Al8 Ba1 Zr1 in No. 12, +2.4% strain applied along the [010] axis / DFT-r2SCAN (remark: doubtful) / strain-induced change in total energy 2.959 meV atom⁻¹
Li2 O6 Sb1 Ta1 in No. 146, (0001) in-plane biaxial strain of -0.5% / DFT (LDA) / strain-induced change in total energy 0.541 meV atom⁻¹ / avg. in-plane stress (+ = tension) -1.305 GPa
RuPtO4 in Cmmm, +1.5% uniaxial strain along [010], other dimensions held / SevenNet-l3i5 (machine-learned potential) / strain-induced change in total energy 2.992 meV atom⁻¹ / uniaxial stress (tension positive) 5.620 GPa
AgCu2AuSn2 in I4mm, +2% biaxial strain in the (100) plane / PET-MAD-S 1.6 (machine-learned potential) / strain-induced change in total energy 5.129 meV atom⁻¹ / avg. in-plane stress (+ = tension) 2.056 GPa
Br5 Cl3 Hf1 Ti1 in No. 1, (001) in-plane biaxial strain of +3% / PET-OMAD-S+D3(BJ) (machine-learned potential) / strain-induced change in total energy 4.675 meV atom⁻¹ / avg. in-plane stress (+ = tension) 0.858 GPa
Heusler MgNi2In, (001) in-plane biaxial strain of +1.5% / DFT-PBEsol (remark: doubtful: it includes the strain energy of another functional's geometry) / strain-induced change in total energy 4.311 meV atom⁻¹
Hg1 S1 in No. 186, (0001) in-plane biaxial strain of +0.75% / WC / strain-induced change in total energy 0.814 meV atom⁻¹ / avg. in-plane stress (+ = tension) 0.656 GPa
ordered Ge0.25Si0.75 in No. 8, (001) in-plane biaxial strain of -1% / PET-OMAD-S (machine-learned potential) / strain-induced change in total energy 2.429 meV atom⁻¹ / avg. in-plane stress (+ = tension) -1.885 GPa
ordered Hf0.75Ti0.25Se2 in No. 12, [100]–[010] shear strain: +4.5% / r²SCAN+D3(BJ) / strain-induced change in total energy 1.946 meV atom⁻¹ / τ_shear 0.562 GPa
C5 Ge1 Pb5 Sn1 in No. 8, (001) in-plane biaxial strain of +1% / DFT-PBEsol / strain-induced change in total energy 2.209 meV atom⁻¹ / avg. in-plane stress (+ = tension) 1.811 GPa
Cl6 Sn1 Tl2 in No. 225, (110) in-plane biaxial strain of +1.6% / PET-MAD-S 1.6 (machine-learned potential) / strain-induced change in total energy 1.424 meV atom⁻¹ / avg. in-plane stress (+ = tension) 0.501 GPa
ordered HgS0.5Te0.5 in No. 156, (0001) in-plane biaxial strain of -1% / AM05 / strain-induced change in total energy 1.409 meV atom⁻¹ / avg. in-plane stress (+ = tension) -0.758 GPa